First-principles data

Formula; System; Functional; Remark; Result
interstitial H at the metastable form of the coincidence interface of tetragonal MoSi2(110) with O-terminated α-quartz SiO2(0001); lowest-energy site, one solute atom per 1.59 nm², 9:7 surface unit cell match, twist angle 19°, SiO₂ strain 4.4% and 4%; r²SCAN; "an idealized interface, with no sites tried inside the SiO2; the partner has distorted; the clean interface may be only metastable; the host has moments that may be an artifact"; "shortest H-Si distance from the solute 1.69 Å; shortest H-Mo distance from the solute 1.84 Å; Bader charge of the H solute -0.60 e; Voronoi volume of the H solute 14.0 Å³"
a-In–Ga–Zn–O with cation ratio In:Ga:Zn = 1:4:1; "O atom (neighbours Ga at 1.79 Å (which has 4 O), Zn at 2.02 Å (4 O), In at 2.14 Å (5 O); H at 2.22 Å; 2.22 Å from the defect) at interstitial H (charge -1; as H on metal; nearest metals Ga at 1.5 Å, Zn at 1.7 Å, Ga at 2.9 Å, Ga at 3.3 Å and Ga at 3.4 Å)"; LAK ΔSCF on r²SCAN geometries; "not checked against measurements; a learned potential made the glass; usually not the lowest form at this charge; without the cell's charged background, about 0.2 eV higher per unit of positive charge"; core-level O 1s binding-energy shift (relative to its element's mean in the defect-free film) -0.86 eV
amorphous Si₂₈B₆P₄O₇₅ (BPSG, 3 B : 2 P : 14 Si); one Ne atom, lowest-energy site in one cell, centered 2.86 Å from the nearest atom of the pristine glass, shortest contact Ne–O 2.88 Å; r²SCAN on r²SCAN+rVV10 geometries; "not checked against measurements; the glass is a bond-switching model"; solution energy (from the free gas, negative if bound) -0.07 eV
180° polarization domain wall on (213̄0) in wurtzite-structure BeO; stepped IDB* (a kink each 2½ cells), propagating through movement of those kinks; PBEsol; not checked against measurements; "wall energy 251 mJ/m²; barrier for the whole wall to move one step 184.8 mJ/m²; change in polarization across the wall 247.4 μC/cm²"
the first transition state in the aqueous cleavage of the Si-O bond of Si(OH)2F-OSi(OH)3 (a cluster model of SiO2) by OH⁻; "6 further explicit waters, etchant at 1 mol/L, associative path; at this point: Si-O forms and H transfer"; B3LYP-D4/C-PCM; -; "Si-O distance (bond to the leaving group) 1.663 Å; magnitude of the imaginary frequency 721 cm-1; Si-O distance (forming bond) 1.910 Å; angle between the forming bond and the bond to the leaving group 89 degrees"
(111) face of TiN with a full O adlayer, one-third H-capped, occupying the positions of the missing next N layer; "surface Ti atom (bonded to 3 O, and to 2 Cl of the adsorbate; 1.0 Å above the adsorbate-free surface's top heavy atom) beside reacted Cl2 (split into 2 × Cl (on Ti)), surface coverage 1.08 nm⁻²"; PBEsol ΔSCF on r²SCAN+rVV10 geometries; "its lab check passed, but had no case like this; an idealized termination; its calibration, in a metal, may not carry over; other products may be lower"; core-level Ti 2p3/2 binding energy (from the Fermi level, calibrated to one measured line) 455.89 eV
Σ51 (117)[1-10] symmetric tilt grain boundary in bcc Mo; -; r²SCAN; -; radius of the largest interstitial hole, to the nearest nucleus 2.24 Å
atomic F adsorbed on fluorinated anatase TiO2(101), with 5.2 terminal F and 5.2 bridging F per nm²; coverage of 0.86 nm⁻²; r²SCAN+rVV10; -; "deformation energy of the surface 1.68 eV; interaction energy of the deformed adsorbate and surface -2.49 eV; nonlocal dispersion term of the adsorption energy -0.13 eV; zero-point energy change on adsorption 0.06 eV; highest harmonic wavenumber of the adsorbate 491 cm-1"
alpha-GaN; Hᵢ, spin state with total moment 1 μB for defect charge 0 and 0 μB for defect charge -1; r²SCAN; "one charge is never the lowest (negative U); this method missed its lab check"; "transition level above valence band (0/-1) 1.48 eV; transition level below conduction band (0/-1) 0.88 eV"
(111)-cut slab of cubic ZrO₂ (P4̄3m) with 5 cationic layers and vacuum on both sides; in-plane lattice relaxed, with areas as cut, bare, held to its symmetry; r²SCAN+rVV10; "the same calculation in HSE06 missed its lab check; keeps its phase only while its symmetry is held; the k-mesh can miss a band edge"; "ionisation energy (from the bulk band edge, face with the higher vacuum level) 7.77 eV; ionisation energy (from the bulk band edge, face with the lower vacuum level) 7.66 eV"
dissociation of adsorbed cyclo[CH₂CHCHCH₂CHCHCHCH] into cyclo[CH₂CHCHCHCHCHCHCH]* and H* on Cu(111); -; optB88-vdW//rev-vdW-DF2; not checked against measurements; reaction energy (each species adsorbed separately) -0.12 eV
otherwise H-covered Si(001) with a (2×1) reconstruction; "reaction SiH4(g) → SiH3* + H* (dissociative adsorption; SiH3 goes to the Ge atom and H to the Si atom) at the two atoms of one dimer (bare Si and bare Ge), 2.36 nm² supercell"; r²SCAN+rVV10; this method missed its lab check on barriers; "activation barrier (from the adsorbed state) 0.28 eV; transition-state energy (relative to the separated reactants) -0.08 eV; reverse barrier 2.05 eV; overall barrier (largest rise from any state to a later one) 0.28 eV"
a-In–Ga–Zn–O with cation ratio In:Ga:Zn = 1:1:4; O atom (neighbours Ga at 1.83 Å (which has 4 O), Zn at 1.98 Å (4 O), In at 2.14 Å (5 O)), non-defective cell, melt-quench realization 3, spectrum broadened by 1 eV, photon energies calibrated using the experimental ZnO peak; r²SCAN with half a core hole; "not checked against measurements; a learned potential made the glass"; "peak cross-section of the O K-edge absorption (1st of 3 peaks) 1.12 Mb; peak cross-section of the O K-edge absorption (2nd of 3 peaks) 0.64 Mb; peak cross-section of the O K-edge absorption (3rd of 3 peaks) 0.52 Mb"
O vacancy in the interfacial region of orthorhombic Hf₀.₅Zr₀.₅O₂(100) on amorphous SiO₂; d = 5.9 Å from interface 1 into the orthorhombic Hf₀.₅Zr₀.₅O₂ layer, nearest neighbours 1 Hf, 2 Zr; HSE06; one site in one model; "net spin moment (charge state -2) 0.00 μB; shortest distance across the vacancy, Zr-Zr (charge state -2) 3.28 Å"
clean CoSi₂(111) with the surface stacking sequence Si/Co/Si; "C atom (in C4H10AlO; bonded to 3 H and C; one of 2 alike) of reacted AlMe2(OiPr) (split into C4H10AlO (on Co and Si) and CH3 (on Si)), surface coverage 0.91 nm⁻²"; r²SCAN ΔSCF on r²SCAN+rVV10 geometries; "not checked against measurements; other products may be lower"; initial-state part of the C 1s shift (relative to C bonded to 3 H and C in gaseous AlMe2(OiPr), after adding the adsorbate-free surface's work function) 1.70 eV
a-InGaO (In:Ga = 3:1); In atom (bonded to 5 O at 2.10 to 2.28 Å), defect-free, melt-quenched sample 2; r²SCAN with semicore states; "such values missed their lab check, which had only other elements; a learned potential made the glass"; quadrupole coupling C_Q of ¹¹⁵In 296 MHz